First-principles data

With ωB97M-V//ωB97X-D3(BJ) (ωB97X-V for some structures), we obtain for the ligand-exchange pathway from MoF$_5$ + SiH$_2$Cl$_2$ to MoHF$_4$ + SiHCl$_2$F in the gas phase a Eckart tunneling factor at the highest transition state (100 °C) of 1, a Eckart tunneling factor at the highest transition state (200 °C) of 1, a Eckart tunneling factor at the highest transition state (300 °C) of 1 and a Eckart tunneling factor at the highest transition state (400 °C) of 1.
With r2SCAN+rVV10, we obtain for the reaction SiCl3* → SiCl2* + Cl* (decomposition of an adsorbed fragment; the group's Cl moves to a surface Ge atom that is two bonds from its site, and its Si atom bonds to a surface Ge atom that is two bonds from its site) at the two atoms of one dimer (Ge-SiCl3 and Ge-Cl) on (001)-(2×1) surface of Ge, clean away from the reaction site (in-plane supercell area 2.56 nm²) (remark: a state with two lone dangling bonds may have a lower, spin-polarized form) a zero-point correction to the reaction energy of 0.00 eV.
With optB88-vdW on rev-vdW-DF2 geometries, we obtain for an ordered monolayer of the sulfonic acid C8H18O3S (R-SO3H → RSO3* + H*, R = octyl, H* on a surface anion) on unmodified AlN (10$\bar{1}$0) surface (molecular coverage 3.24 nm⁻², 1 per periodic cell) (remark: not checked against measurements) a reaction energy per molecule (from the uncoated surface and the gas, negative if favourable) of -5.96 eV.
With transition-state theory on r2SCAN+rVV10, we obtain for the etch step CH3F(g) → CH3 (on 2 Ag) + F (on 3 Ag) (CH3F breaking its C-F bond) on bare Ag(111) (1.15 nm² cell) (remark: not checked against measurements) a log10 of the rate of crossing the barrier in s⁻¹ (from the gas at 1 Torr, per free site, 25 °C) of -14.3, a log10 of the rate of crossing the barrier in s⁻¹ (from the gas at 1 Torr, per free site, 250 °C) of -6.2, a log10 of the rate of crossing the barrier in s⁻¹ (from the gas at 1 Torr, per free site, 600 °C) of -1.6, a log10 of the rate constant of crossing the barrier in s⁻¹ (from the adsorbed state, 25 °C) of -9.0, a log10 of the rate constant of crossing the barrier in s⁻¹ (from the adsorbed state, 250 °C) of 0.6 and a log10 of the rate constant of crossing the barrier in s⁻¹ (from the adsorbed state, 600 °C) of 5.8.
With GGA-PBEsol, we obtain for an individual oxygen adatom on the surface of monolayer 1T-PtSe$_2$ (remark: the same calculation in r2SCAN+rVV10 missed its lab check on barriers) a hopping diffusion barrier in the easiest direction of 1.170 eV.
With r2SCAN+rVV10, we obtain for SiMe3(NHSiMe3) adsorbed on fluorinated bixbyite In2O3(111), with 3.4 bridging F per nm² (molecular adsorption, coverage 0.56 nm⁻²) (remark: not checked against measurements) an adsorption energy (negative if bound) of -1.17 eV.
With rev-vdW-DF2, we obtain for the band of the Ge-B stretch of BH2 bonded to Ge (one mode per cell) at the reacting site after the step BH3(g) → BH2* + H* (at two bonded surface atoms (bare Ge and bare Ge)) on otherwise hydrogen-terminated Si(110) surface (1.3 nm² per periodic cell) (remark: the product may have lower forms) a harmonic wavenumber of 570 cm-1.
With ωB97X-D3(BJ), we obtain for gaseous GaCl2(iPr-amd) (name: dichloro(N,N'-diisopropylacetamidinato)gallium) a Ga-Cl distance (center to ligand) of 2.149 Å, a Ga-N distance (center to ligand) of 1.966 Å, a Cl-Ga-Cl angle of 115 degrees, a smallest Cl-Ga-N angle of 115 degrees, a largest Cl-Ga-N angle of 117 degrees and a N-Ga-N angle of 68 degrees.
With rev-vdW-DF2, we obtain for Ta(CH$_3$OH)(CH$_3$O)$_3$(NH)* → Ta(CH$_3$O)$_3$(NH)* + CH$_3$OH* on the N-terminated ε-TaN(10$\bar{1}$1) surface (remark: this method missed its lab check) an activation barrier from the adsorbed reactant of 0.29 eV.
Calculations on Rh in place of one N atom in the top plane of the TiN(100) surface (Rh relaxes off the site) with rev-vdW-DF2 (remark: this method missed its lab check on pure metals) yield a substitution energy (Rh taken from solid Rh, N returned to gaseous NH3 minus 3/2 H2) of 2.34 eV and a segregation energy (from the like site 4.3 Å deep, negative if this site is favored) of -3.93 eV.
Calculations on Ga on Mo's site in free-standing monolayer 2H-MoSe2 with r2SCAN+rVV10 (remark: such values missed their lab check) yield a transition level above valence band (+1/0) of -0.10 eV, a transition level below conduction band (+1/0) of 1.67 eV, a transition level relative to the vacuum level (+1/0) of -5.68 eV, a transition level above valence band (0/-1) of 0.97 eV, a transition level below conduction band (0/-1) of 0.60 eV and a transition level relative to the vacuum level (0/-1) of -4.61 eV.
Calculations on an O atom (bonded to 2 In and 1 Ga; 2.93 Å from the defect) at an O vacancy holding one H (charge +1; as H on metal; the missing O was bonded to 2 In and 1 Ga; nearest metals In at 1.8 Å, In at 2.2 Å, Ga at 2.8 Å, In at 3.2 Å and In at 3.6 Å) in In-Ga-Zn oxide (amorphous, 10:1:1 metal atomic ratio) with r²SCAN (remark: such values missed their lab check; a learned potential made the glass) yield a quadrupole coupling C_Q of ¹⁷O of 5.08 MHz and a field-gradient asymmetry η of 0.35.
Calculations on SiH$_2$CH$_3$/TaSi$_2$(10$\bar{1}$2) (Si termination, CH$_3$ precoverage 7.9 nm⁻²) (slab cell with a surface area of 1.53 nm²) with rev-vdW-DF2 (remark: the surface itself rearranges; the layer rearranges into a higher form than its reference, and a lower one may exist; an adsorbed state may be short-lived; the layer has a lower arrangement that the search missed) yield a shortest bond from adsorbate Si to surface Si of 2.33 Å, a shortest bond from adsorbate Si to surface Ta of 2.82 Å, a shortest bond from adsorbate H to surface Ta of 1.95 Å, a longest C-H bond length within the adsorbate of 1.10 Å, a C-Si bond length within the adsorbate of 1.89 Å and a longest Si-H bond length within the adsorbate of 1.62 Å.
Calculations on Ir in solid solution in Mo$_3$Si (trimolybdenum silicide) [Pm$\bar{3}$n, #223] (chemical-potential range limited by precipitation of the pure elements or by vacancies forming spontaneously, without other compounds as competing phases) with r²SCAN (remark: this method missed its lab check; this route is in doubt) yield an equilibrium activation energy of diffusion by Mo vacancies, from its most stable site (Mo-rich) of 5.46 eV and an equilibrium activation energy of diffusion by Mo vacancies, from its most stable site (Si-rich) of 3.95 eV.
Calculations on an O atom (bonded to 2 Ga at 1.85 to 1.89 Å and 1 Zn at 2.05 Å; 4.7 Å from the defect's centre; 1.0 Å into the amorphous InGa3Zn2O8 from the interface) at N on O's site with added H (charge 0; 1.0 Å into the amorphous InGa3Zn2O8 from the interface) in a stack of amorphous Al$_2$O$_3$/amorphous InGa$_3$Zn$_2$O$_8$ heterostructure with HSE (remark: one small model of the interface) yield an intrinsic-atomic-orbital (IAO) charge of O (ground state) of -0.92 e.
With PBEsol on r2SCAN geometries, we obtain for the Sn interstitial defect in hydrogenated a-C with 36 at.% H (defect charge 0, ensemble average over cells) (remark: not checked against measurements; the glass is a bond-switching model; a lower path may be missing) a barrier to migrate 10 Å from its lowest site of 2.83 eV.
With LC-ωPBE-D3(BJ)/SMD//B3LYP-D4, we obtain for the wet-etch step in which aqueous HF cleaves the Si-H bond on silicon (modeled as the cluster Si(SiH$_3$)$_3$-H) (1 M etchant, no further explicit water, direct path not via an adduct) (remark: this method missed its lab check) a Gibbs energy of the reactant complex relative to the separated reactants (25 °C) of 16.0 kJ/mol, a Gibbs energy of the transition state relative to the separated reactants (Si-F forms, Si-H breaks and H transfer, 25 °C) of 179.1 kJ/mol and a Gibbs energy of the product complex relative to the separated reactants (25 °C) of -49.7 kJ/mol.
Calculations on the reaction of WF$_6$ with CH$_3$SH to form W(CH$_3$S)F$_5$ and HF in the gas phase with ωB97X-D3(BJ) yield a W-F distance (reacting bond in the first reactant) of 1.84 Å, a W-F Mayer bond order (reacting bond in the first reactant) of 1.09, a Hirshfeld charge on the W in the first reactant of 0.99 e, a H-S distance (reacting bond in the second reactant) of 1.34 Å and a H-S Mayer bond order (reacting bond in the second reactant) of 0.98.
With r2SCAN+rVV10, we obtain for polar orthorhombic (Pca21) HfO$_2$ with C on 1.56% of the anion sites and compensating vacancies on 1.56% of the O sites (mechanically free Hf$_{32}$CO$_{62}$ cell, single-domain switching by way of Pbcm, oxygen traversing the cation layers) a mean travel of the anions relative to the cations of 0.739 Å and an effective charge of an anion over its travel of -2.11 e.
Calculations on an additional rhodium atom in the amorphous GeO$_2$ matrix (defect charge +3, energetically preferred site of each cell, arithmetic mean over cells) with r²SCAN (remark: a learned potential made the glass) yield a Bader charge of Rh of 1.42 e and a net spin moment of 1 μB.
Calculations on the reaction Al(N(CH3)2)(iPr-amd)* → Al(N(CH3)2)* + iPr-amd* on Al/Cu-terminated θ-CuAl2(101) (iPr-amd: N,N'-diisopropylacetamidinate) with rev-vdW-DF2 (remark: the saddle has no imaginary mode on a rigid slab; the surface itself rearranges; the barrier may be too low, as DFT didn't follow the whole path; DFT didn't follow the whole path) yield a Al-N distance in the transition state (breaking bond) of 2.88 Å, a net Bader charge on the adsorbate in the transition state of -0.77 e and a zero-point correction to the forward barrier of -0.05 eV.
With HSE, we obtain for a nitrogen–silicon defect pair (NO–SiAl) in θ-alumina (charge +1, spin 1/2, on the Al site with 4 O at a mean 1.77 Å and the O site with 3 Al at a mean 1.79 Å, about C1 symmetry, nucleus: O with 1 Si at 1.64 Å and 2 Al at 1.97 to 1.98 Å, 2.69 Å from the atom with the most spin) an isotropic ¹⁷O hyperfine coupling a of -3.06 MHz, an axial ¹⁷O hyperfine coupling b (A∥ = a + 2b) of -3.97 MHz, a net spin on the atom (in its Voronoi cell) of 0.020 electrons, a net s spin on the atom (in its PAW sphere) of 0.001 electrons and a net p spin on the atom (in its PAW sphere) of 0.017 electrons.
With r2SCAN ΔSCF on r2SCAN+rVV10 geometries, we obtain for a surface Ti atom (bonded to 5 O, and to I of the adsorbate; 1.6 Å below the adsorbate-free surface's top heavy atom; one of 3 alike) beside intact adsorbed HfI4 on anatase TiO$_2$(001) hydroxylated to 4.7 terminal OH groups/nm² (adsorbate coverage of 0.78 per nm²) (remark: its lab check passed, but had no case like this; the real surface's full reconstruction is left out; less sure, as electrons probably drifted into a level that the hole pulls down; less sure for a transition metal in a compound) a core-level Ti 2p3/2 binding-energy shift (relative to the substrate's own line) of -0.43 eV and a final-state (screening) part of the Ti 2p3/2 shift (relative to the substrate's own line) of -0.14 eV.
Calculations on the aqueous cleavage of the Si-N bond of Si(NH2)F2-N(SiH3)2 (a cluster model of silicon nitride) by two HF (3 further explicit waters, etchant at 1 mol/L, its parts already together, associative path) with ωB97M-V/SMD//B3LYP-D4 (remark: this method missed its lab check) yield an electronic energy of the reactant complex relative to the separated reactants of -20.8 kJ/mol, an electronic energy of the first intermediate relative to the separated reactants (adduct) of -102.9 kJ/mol, an electronic energy of the second transition state relative to the separated reactants (Si-F forms and H transfer) of -97.2 kJ/mol, an electronic energy of the second intermediate relative to the separated reactants (adduct) of -143.7 kJ/mol, an electronic energy of the third transition state relative to the separated reactants (2 H transfers) of -127.3 kJ/mol and an electronic energy of the third intermediate relative to the separated reactants (adduct) of -182.7 kJ/mol.